Si2GeSn (R3m), (11-20) surface, 6.1 Å film, hydrogen-capped by revPBE => ionization potential 4.69 eV
W₂MoTe₃SSe₂, atomically thin sheet by revTPSS (remark: doubtful) => ionization potential 4.82 eV
trigonal GeSi₃(112̄0) slab (P3m1, no. 156), 9.6 Å thick hydrogen-passivated film by LDA => ionization potential 4.77 eV
alpha-CsReO₄(001) slab (I4₁/amd, no. 141), 11.0 Å thick by r²SCAN => ionization potential 7.72 eV
trigonal SnGe₂Se₂Te(112̄0) slab (P3m1, no. 156), 8.3 Å thick by GGA-PBE => ionization potential 4.84 eV
monoclinic Sc₂InAlN₄(010) slab (C2/m, no. 12), 6.4 Å thick by GGA-PBE => ionization potential 3.94 eV
CdGeBr₂Cl₄, atomically thin sheet by GGA-PBEsol => ionization potential 7.32 eV
wurtzite AlN(112̄0) slab, 4.7 Å thick by HSE06@PBE => ionization potential 6.24 eV [measured: AlN (P63mc): ionisation energy = 9.5 eV (air-exposed epitaxial film, unchanged after sputter and anneal, synchrotron ARUPS)]
Bi₃SbS₃Te₃, neutral sulfur-site vacancy (next to 5 Bi and 1 Sb) in a sheet, 20-atom supercell by r²SCAN (remark: doubtful) => ionization potential 4.91 eV
tetragonal BeZnO₂(110) slab (I4̄2d, no. 122), 6.0 Å thick by LDA => ionization potential 6.66 eV
monoclinic HfZrO₄(010) slab (P2₁/m, no. 11), 3.6 Å thick by GGA-PBE => ionization potential 6.21 eV
Al2CS (P3m1), (11-20) surface, 5.2 Å film by HSE06@PBE => ionization potential 5.03 eV
MgS (P63mc), (10-10) surface, 7.0 Å film by r2SCAN+rVV10 => ionization potential 6.92 eV
Ge2Sb4Se3Te5 (Cm), sheet, 1 layer by r2SCAN+rVV10 (remark: doubtful) => ionization potential 5.90 eV
m-HfO₂(010) slab, 5.2 Å thick by GGA-PBEsol => ionization potential 3.87 eV
In₃GaSe₄, atomically thin sheet by LDA (remark: doubtful) => ionization potential 6.21 eV